First-principles data

Calculations on a single Rh atom adsorbed on W(100) with transition-state theory on RPBE with r²SCAN+rVV10's prefactor (remark: the same calculation in r2SCAN+rVV10 missed its lab check on barriers) yield a jump rate per path along the easiest diffusion direction at 25 °C of 0.011 s⁻¹, a jump rate per path along the easiest diffusion direction at 100 °C of 8.0 s⁻¹, a jump rate per path along the easiest diffusion direction at 250 °C of 15000 s⁻¹ and a jump rate per path along the easiest diffusion direction at 400 °C of 940000 s⁻¹. With transition-state theory on r²SCAN+rVV10, we obtain for the reaction Si-Si + HCl → Si-Cl + H-Si of one molecule with one Si-Si bond in amorphous Si52N56H16 (a model of Si-rich SiN:H at 13 at.% H concentration) (for cleavage of one typical 2.41 Å bond between the Si under attack (bound to 1 H, 2 N, 1 Si) and the departing Si (bound to 3 N, 1 Si, at 107°, 110° and 111° to that bond)) (remark: not checked against measurements; the glass is a bond-switching model; other bonds change too; no tunnelling or back reaction) a log₁₀(k0/s⁻¹) at 25 °C, with the zero-point term absorbed into the prefactor k0 of 13.6, a log₁₀ k (k in s⁻¹, from the reactant complex, 400 °C) of 8.0, a log10(r/s⁻¹) for the per-bond rate r at 400 °C and an equilibrium gas pressure of 1 bar of -11.9, a log₁₀(k0/s⁻¹) at 400 °C, with the zero-point term absorbed into the prefactor k0 of 13.3, a log₁₀ k (k in s⁻¹, from the reactant complex, 900 °C) of 10.2 and a log10(r/s⁻¹) for the per-bond rate r at 900 °C and an equilibrium gas pressure of 1 bar of -4.5. Calculations on water-induced Nb–O bond scission in aqueous NbO(OH)2-ONbO(OH)2 (a molecular model of Nb2O5) (pure-water hydrolysis, 3 explicit water molecules added) with ωB97M-V/C-PCM//B3LYP-D4 (remark: this method missed its lab check; includes the metal's uptake of water; the metal may hold too few waters; forms with a further bridge, which can be much lower, were left out) yield a free energy of the pre-reaction complex with respect to the isolated reactants at 25 °C of -67.8 kJ mol⁻¹, a relative Gibbs free energy of the Nb–O cleavage TS at 25 °C (separated reactants = 0) of -17.5 kJ mol⁻¹ and a relative Gibbs energy of the post-reaction complex (25 °C, separated reactants as zero) of -32.8 kJ mol⁻¹. With r²SCAN-D4//ωB97X-D3(BJ), we obtain for the gas-phase dissociative ionization e⁻ + AlMe(NMe2)2 → AlMe(NMe2) + NMe2⁺ (rearranged) + 2 e⁻ (remark: not checked against measurements) a thermochemical reaction threshold ΔE(0 K) of 9.58 eV. With ωB97M-V/C-PCM//B3LYP-D4, we obtain for Si–H bond scission by OH⁻(aq) in the SiGe model cluster SiH(GeH3)(OH)–H (associative attack at 1 molar etchant, with 3 more water molecules included explicitly) (remark: this method missed its lab check) a Gibbs energy of activation at 25 °C taken as the largest increase from the reactants or any preceding minimum of 52.0 kJ mol⁻¹ and a log10 of the per-bond transition state theory rate in s⁻¹ at 25 °C in 1 M etchant of 3.7. With optB88-vdW//rev-vdW-DF2, we obtain for the reaction IrCp(CO)2* + O* → Ir(CO)2* + cyclo[CH(O)CHCHCHCH]* on Ir(111) precovered with 5.0 O per nm² (simulation cell of 1.61 nm² in the surface plane) (remark: the same calculation in rev-vdW-DF2 missed its lab check on clean surfaces' barriers; an adsorbate's ring lies on the surface, and has nearly left its metal; the barrier may be too low, as DFT didn't follow the whole path; DFT didn't follow the whole path) a transition-state energy relative to the separately adsorbed reactants of 1.22 eV. Calculations on cobalt diffusion in the Ru lattice with DFT-PBEsol (remark: the same calculation in r2SCAN missed its lab check) yield an Em(Co_Ru–V_Ru) of 2.17 eV. Calculations on the gas-phase oxidative addition Pt(CH3)2(cod) + Cl2 → Pt(CH3)2(cod)Cl2 (cod: 1,5-cyclooctadiene) with PW6B95-D3(BJ)//ωB97X-D3(BJ) (remark: the same calculation in ωB97M-V missed its lab check on transition metals' reaction enthalpies; a species has a lower, rearranged form; a species has a lower isomer) yield an enthalpy change of the reaction at 298 K of -163.5 kJ mol⁻¹.